α-AlF3(01-12) with one added AlF3 unit, reaction Al(CH3COO)2* + F* + CH3COOH(g) → Al(CH3COO)3* + HF(g) at the added Al atom (originally bonded to 5 F), 1.92 nm² cell / rev-vdW-DF2//r2SCAN+rVV10 (remark: not checked against measurements; a state is an ion pair, not a neutral adsorbed molecule; a state may be metastable) / reaction energy of the ligand's uptake: 0.16 eV
β-ZrF4(-111), reaction ZrH2* + F* + H2(g) → ZrH3* + HF(g) at a top Zr atom (originally bonded to 6 F), 1.80 nm² cell / r2SCAN+rVV10 (remark: not checked against measurements) / reaction energy of the ligand's uptake: 2.03 eV
YF3(010), reaction YI2* + F* + SiI4(g) → YI3* + SiFI3(g) at a top Y atom (originally bonded to 8 F), 1.66 nm² cell / HSE06-D3(BJ)//r2SCAN+rVV10 (remark: not checked against measurements) / reaction energy of the ligand's uptake: -0.39 eV